Within PBEsol ΔSCF on r²SCAN+rVV10 geometries, an Al atom (in C6H20AlN3; bonded to 3 N, and to O of the surface) of reacted Al(NMe2)3 (turned into C6H20AlN3 (with H2 from the slab, on O)) on SiO2(0001) (α-quartz, 9.7 geminal silanols/nm²) (0.70 nm⁻² coverage) (remark: its lab check passed, but had no case like this; its calibration, in a metal, may not carry over; other products may be lower) is found to have an Al 2p3/2 core-level binding energy (CLBE, from the surface's pre-adsorption vacuum level, aligned to one measured peak) of 80.00 eV.
Within rev-vdW-DF2, the band of the symmetric C-H stretch of CH3 bonded to O (one mode per cell) at the reacting site before the step OMe* → O* + CH3* (earlier: OMe is adsorbed alone) on bare molybdenum (110) substrate (cell covering 1.1 square nanometres) (remark: such values missed their lab check in r2SCAN+rVV10) is found to have a harmonic frequency of 2925 cm^-1.